Computed values

bare monoclinic ZrO2(-111), O atom (bonded to C, and to Zr of the surface; one of 2 alike) of intact adsorbed CO2, coverage 0.75 per nm² by HSE06 ΔSCF on r²SCAN+rVV10 geometries (remark: not checked against measurements) => core-level O 1s binding-energy shift (relative to O bonded to C in gaseous CO2) -4.95 eV
a-Al<sub>2</sub>O<sub>3</sub> on a-InGa<sub>3</sub>Zn<sub>2</sub>O<sub>8</sub>, O atom (bonded to 1 H at 0.96 Å, 1 Ga at 1.85 Å and 1 Zn at 2.10 Å; bonded to the added H; 1.9 Å into the amorphous InGa3Zn2O8 from the interface) at a Ga vacancy with added H (charge -2; 1.6 Å into the amorphous InGa3Zn2O8 from the interface) in a stack by r²SCAN ΔSCF on HSE06 geometries (remark: atoms' shifts narrowly missed their lab check; one small model of the interface; includes a wider rearrangement of the stack; atoms move off their sites) => core-level O 1s binding-energy shift (relative to the mean line inside the amorphous InGa3Zn2O8 without the defect) 1.48 eV
amorphous InGaZnO_x (In/Ga/Zn molar ratio 5/1/6), O atom (neighbours Ga at 1.90 Å (which has 4 O), Zn at 2.01 Å (4 O), In at 2.08 Å (5 O), Zn at 2.18 Å (5 O)), quenched sample no. 5, free of defects by LAK ΔSCF on r²SCAN geometries (remark: not checked against measurements; a learned potential made the glass) => core-level O 1s binding-energy shift (relative to its element's mean in the defect-free film) 0.63 eV
a-HfO<sub>2</sub> on a-In<sub>3</sub>GaZn<sub>2</sub>O<sub>8</sub>, O atom (bonded to 1 H at 0.96 Å, 1 Zn at 2.07 Å and 2 Hf at 2.28 to 2.53 Å; bonded to the added H; 0.3 Å into the amorphous In3GaZn2O8 from the interface) at N on O's site with added H (charge +6; 1.2 Å into the amorphous In3GaZn2O8 from the interface) in a stack by r²SCAN ΔSCF on HSE06 geometries (remark: atoms' shifts narrowly missed their lab check; one small model of the interface; includes a wider rearrangement of the stack; atoms move off their sites) => core-level O 1s binding-energy shift (relative to the mean line inside the amorphous In3GaZn2O8 without the defect) 2.42 eV
amorphous Al<sub>2</sub>O<sub>3</sub>/monolayer MoS<sub>2</sub> stack, O atom (bonded to 2 Al at 1.73 to 1.76 Å with an angle of 116°; 3.5 Å from the defect's centre; 1.7 Å into the amorphous Al2O3 from the interface) at an O dangling bond (backed by two Al) (charge +1; 0.1 Å into the amorphous Al2O3 from the interface) in a stack by HSE06 ΔSCF on HSE06+D3(BJ) geometries (remark: atoms' shifts narrowly missed their lab check; one small model of the interface; includes a wider rearrangement of the stack; atoms move off their sites; the defect has rebonded away from its first site) => core-level O 1s binding-energy shift (relative to the same atom without the defect) -0.13 eV
amorphous InGaZnO_x (In/Ga/Zn molar ratio 2/3/1), O atom (neighbours Ga at 1.86 Å (which has 4 O), In at 2.08 Å (5 O), In at 2.09 Å (6 O)), quenched sample no. 5, free of defects by HSE06 ΔSCF on r²SCAN geometries (remark: not checked against measurements; a learned potential made the glass) => core-level O 1s binding-energy shift (relative to its element's mean in the defect-free film) -0.18 eV
a-In<sub>2</sub>O<sub>3</sub>, O atom (of a hydroxyl; neighbours In at 2.11 Å (which has 6 O), In at 2.20 Å (6 O), In at 2.33 Å (6 O); H at 0.974 Å; 0.97 Å from the defect) at interstitial H (charge +1; as a hydroxyl; nearest metals In at 2.5 Å, In at 2.6 Å, In at 2.6 Å, In at 3.0 Å and In at 3.4 Å) by r²SCAN ΔSCF (remark: a learned potential made the glass; without the cell's charged background, about 0.2 eV higher per unit of positive charge) => core-level O 1s binding-energy shift (relative to its element's mean in the defect-free film) 2.38 eV
SiO<sub>2</sub> on (110) silicon, added O atom (bonded to 1 H at 0.97 Å and 1 Si at 1.60 Å with an angle of 120°; 4.8 Å into the amorphous SiO2 from the interface) at a Si dangling bond (backed by three O) with added OH (charge 0; 4.5 Å into the amorphous SiO2 from the interface) in a stack by r²SCAN ΔSCF on HSE06 geometries (remark: atoms' shifts narrowly missed their lab check; one small model of the interface) => core-level O 1s binding-energy shift (relative to the mean line inside the amorphous SiO2 without the defect) -0.38 eV
orthorhombic Hf<sub>0.5</sub>Zr<sub>0.5</sub>O<sub>2</sub>(100)/amorphous SiO<sub>2</sub> stack, O atom (bonded to 1 Si at 1.61 Å, 1 Zr at 2.16 Å and 1 Hf at 2.60 Å; 3.0 Å from the defect's centre; 0.3 Å into the amorphous SiO2 from the interface) at an O vacancy with added Cl (charge -1; 0.6 Å into the orthorhombic Hf0.5Zr0.5O2 from the interface) in a stack by HSE06 ΔSCF (remark: atoms' shifts narrowly missed their lab check; one small model of the interface; the alloy is an ordered stand-in; includes this model's interface dipole) => core-level O 1s binding-energy shift (relative to the mean line inside the orthorhombic Hf0.5Zr0.5O2 without the defect) 0.17 eV
amorphous Ga-Zn oxide (Ga:Zn = 2:1), O atom (neighbours Zn at 1.86 Å (which has 3 O), Ga at 1.90 Å (4 O), Ga at 1.90 Å (4 O); 3.92 Å from the defect) at an O vacancy (charge +2; the missing O was bonded to 2 Ga and 1 Zn; nearest metals Ga at 2.0 Å, Ga at 2.3 Å, Zn at 2.5 Å, Ga at 3.1 Å and Ga at 3.4 Å) by LAK ΔSCF on r²SCAN geometries (remark: not checked against measurements; a learned potential made the glass; includes a lasting rearrangement of the glass; without the cell's charged background, about 0.2 eV higher per unit of positive charge) => core-level O 1s binding-energy shift (relative to its element's mean in the defect-free film) 0.65 eV
amorphous HfO<sub>2</sub>/monolayer MoS<sub>2</sub> stack, O atom (bonded to 3 Hf at 1.97 to 2.07 Å; 2.5 Å from the defect's centre; 6.5 Å into the amorphous HfO2 from the other interface) at an O vacancy (charge 0; 5.1 Å into the amorphous HfO2 from the interface) in a stack by PBEsol ΔSCF on HSE06+D3(BJ) geometries (remark: atoms' shifts narrowly missed their lab check; one small model of the interface) => core-level O 1s binding-energy shift (relative to the same atom without the defect) 0.06 eV, initial-state part of the O 1s shift (relative to the same atom without the defect) 0.19 eV, final-state (screening) part of the O 1s shift (relative to the same atom without the defect) -0.13 eV
hydroxylated (-111) facet of m-HfO<sub>2</sub> bearing 2.3 terminal and 2.3 bridging OH groups plus 2.3 adsorbed H<sub>2</sub>O per nm², O atom (bonded to O and 2 Hf of the surface) of adsorbed atomic O, coverage = 0.76/nm2 by PBEsol ΔSCF on r²SCAN+rVV10 geometries (remark: not checked against measurements; less sure, as electrons probably drifted into a level that the hole pulls down) => core-level O 1s binding-energy shift (relative to O bonded to 2 H in gaseous H2O) -2.80 eV
amorphous In-Ga-Zn oxide (In:Ga:Zn = 2:1:2), O atom (of a hydroxyl; neighbours Zn at 1.93 Å (which has 4 O), Zn at 1.96 Å (4 O); H at 0.985 Å; 0.99 Å from the defect) at interstitial H (charge -1; as a hydroxyl; nearest metals Zn at 2.4 Å, In at 2.5 Å, Zn at 2.6 Å, Zn at 3.0 Å and In at 3.0 Å) by LAK ΔSCF on r²SCAN geometries (remark: a learned potential made the glass; it may ionize in a larger cell; metals trap two of the electrons, and in HSE06 such forms are almost never as stable as charge +1; includes a lasting rearrangement of the glass; without the cell's charged background, about 0.2 eV higher per unit of positive charge) => core-level O 1s binding-energy shift (relative to its element's mean in the defect-free film) 0.96 eV
amorphous ternary oxide containing indium and zinc in a mole ratio of 2 to 1, O atom (neighbours In at 2.04 Å (which has 5 O), In at 2.15 Å (4 O), In at 2.18 Å (5 O); 3.32 Å from the defect) at an O vacancy holding one H (charge -1; as H on metal; the missing O was bonded to 3 In and 1 Zn; nearest metals In at 1.9 Å, In at 2.1 Å, In at 2.6 Å, Zn at 2.7 Å and In at 2.9 Å) by r²SCAN ΔSCF (remark: not checked against measurements; a learned potential made the glass; it may ionize in a larger cell; metals trap two of the electrons, and in HSE06 such forms are almost never as stable as charge +1; without the cell's charged background, about 0.2 eV higher per unit of positive charge) => core-level O 1s binding-energy shift (relative to its element's mean in the defect-free film) -0.53 eV
(OH + H)/Ge(100)-(2×1) (one pair per dimer, all OH on one side of the row), O atom (in C5H2F6O2; bonded to C, and to Ge of the surface; accepting an H bond from O) of reacted hexafluoroacetylacetone (enol) (turned into C5H3F6O3 (with OH from the slab, on Ge)), coverage = 0.78/nm2 by PBEsol ΔSCF on r²SCAN+rVV10 geometries (remark: not checked against measurements; other products may be lower) => core-level O 1s binding-energy shift (relative to O bonded to C in gaseous Hhfac) -2.58 eV
amorphous Al2O3 on amorphous InGaZnO4, O atom (bonded to 1 H at 0.99 Å, 1 Ga at 1.91 Å and 1 Zn at 1.98 Å; bonded to the added H; 1.5 Å into the amorphous InGaZnO4 from the interface) at Fe on Ga's site with added H (charge +1; spin moment 5 μB; 1.6 Å into the amorphous InGaZnO4 from the interface) in a stack by PBEsol ΔSCF on HSE06 geometries (remark: atoms' shifts narrowly missed their lab check; one small model of the interface; the mean of any spin-split line) => core-level O 1s binding-energy shift (relative to the same atom without the defect) 2.22 eV